Calculated properties

monoclinic Ga2O3, calcium–iron complex (Ca_Ga–Fe_Ga), charge -1, spin 5/2, on the Ga site with 6 O at a mean 2.00 Å and the Ga site with 6 O at a mean 2.00 Å, about C1 symmetry, nucleus: O with 2 Ga at 1.82 to 1.92 Å and 1 Fe at 1.98 Å, 1.98 Å from the atom with the most spin
functional: DD-PBE0 on HSE06 geometries
remark: the sign means little, as η is near 1
quadrupole coupling eQVzz/h of ¹⁷O: 4.18 MHz

wurtzite ZnO (P63mc), Ag on Zn's site next to N on O's site, charge +1, spin 1/2, about Cs symmetry, nucleus: O with 1 N at 1.27 Å and 2 Zn at 2.10 Å, 1.27 Å from the atom with the most spin
functional: r2SCAN on HSE06 geometries
remark: this charge is never the stable one; the ground state is unsure
quadrupole coupling eQVzz/h of ¹⁷O: -8.40 MHz
net spin on the atom (in its Voronoi cell): 0.303 electrons

monoclinic HfO2 (P21/c), Sc on Hf's site next to Sc on Hf's site, charge -1, spin 1/2, about C1 symmetry, nucleus: O with 2 Hf at 2.03 to 2.11 Å and 1 Sc at 2.06 Å, 2.81 Å from the atom with the most spin
functional: r2SCAN on HSE06 geometries
remark: this charge is never the stable one
quadrupole coupling eQVzz/h of ¹⁷O: -1.08 MHz
net spin on the atom (in its Voronoi cell): 0.057 electrons

α-Al2O3, calcium–fluorine complex (Ca_Al–F_O), charge +2, spin 1, about C1 symmetry, nucleus: O with 3 Al at 1.86 to 1.96 Å, 1 O at 2.13 Å and 1 Ca at 2.14 Å, 2.13 Å from the atom with the most spin, mean of 2 alike
functional: r2SCAN on HSE06 geometries
quadrupole coupling eQVzz/h of ¹⁷O: -6.03 MHz
net spin on the atom (in its Voronoi cell): 0.406 electrons

rutile TiO2, technetium atom occupying a titanium lattice site (Tc_Ti), charge +2, spin 1/2, about C2 symmetry, nucleus: O with 1 Tc at 1.89 Å and 2 Ti at 2.04 to 2.07 Å, 1.89 Å from the atom with the most spin, mean of 4 alike
functional: r2SCAN on HSE06 geometries
quadrupole coupling eQVzz/h of ¹⁷O: -2.31 MHz
net spin on the atom (in its Voronoi cell): 0.049 electrons

cubic Y2O3, germanium–nitrogen complex (Ge_Y–N_O), charge -1, spin 1/2, on the Y site with 6 O at a mean 2.28 Å, about C1 symmetry, nucleus: O with 3 Y at 2.13 to 2.22 Å, 2.98 Å from the atom with the most spin
functional: r2SCAN on HSE06 geometries
remark: this charge is never the stable one
quadrupole coupling eQVzz/h of ¹⁷O: -1.63 MHz
net spin on the atom (in its Voronoi cell): 0.062 electrons

MgO (Fm-3m), boron–vacancy complex (B_Mg–V_O), charge 0, spin 1/2, about Cs symmetry, nucleus: O with 5 Mg at 1.96 to 2.05 Å, 2.81 Å from the atom with the most spin, mean of 2 alike
functional: r2SCAN on HSE06 geometries
quadrupole coupling eQVzz/h of ¹⁷O: 1.60 MHz
net spin on the atom (in its Voronoi cell): 0.036 electrons

rutile GeO2 (P42/mnm), Cu on Ge's site, charge 0, spin 3/2, about Cs symmetry, nucleus: O with 2 Ge at 1.84 to 1.86 Å and 1 Cu at 1.93 Å, 1.93 Å from the atom with the most spin
functional: r2SCAN on HSE06 geometries
quadrupole coupling eQVzz/h of ¹⁷O: 7.74 MHz
net spin on the atom (in its Voronoi cell): 0.165 electrons

monoclinic ZrO2 (P21/c), gallium atom occupying a zirconium lattice site (Ga_Zr), charge 0, spin 1/2, about C1 symmetry, nucleus: O with 1 Ga at 2.16 Å and 2 Zr at 2.28 to 2.29 Å, with the most spin
functional: r2SCAN on HSE06 geometries
remark: a lower, rearranged state exists
quadrupole coupling eQVzz/h of ¹⁷O: -13.0 MHz
net spin on the atom (in its Voronoi cell): 0.808 electrons

InGaZnO4 (P2/m), tin–zinc complex (Sn_Ga–Zn_Ga), Ga and Zn ordered in rows, charge +1, spin 1/2, about C1 symmetry, nucleus: O with 1 Zn at 1.97 Å and 3 In at 2.17 to 2.19 Å, 2.87 Å from the atom with the most spin
functional: r2SCAN on HSE06 geometries
quadrupole coupling eQVzz/h of ¹⁷O: -1.12 MHz
net spin on the atom (in its Voronoi cell): 0.067 electrons

hafnon (HfSiO4), silicon monovacancy (V_Si), charge +2, spin 2, about Cs symmetry, nucleus: O with 1 Si at 1.63 Å and 2 Hf at 2.13 to 2.32 Å, 2.2 Å from the atom with the most spin
functional: DD-PBE0 on HSE06 geometries
remark: a lower, rearranged state exists; the state is in doubt; the sign means little, as η is near 1
quadrupole coupling eQVzz/h of ¹⁷O: 3.86 MHz

alpha-quartz SiO2 (P3221), Ga on Si's site next to Ga on Si's site, charge -1, spin 1/2, about C1 symmetry, nucleus: O with 2 Ga at 1.90 to 1.92 Å, with the most spin
functional: r2SCAN on HSE06 geometries
quadrupole coupling eQVzz/h of ¹⁷O: -14.1 MHz
net spin on the atom (in its Voronoi cell): 0.904 electrons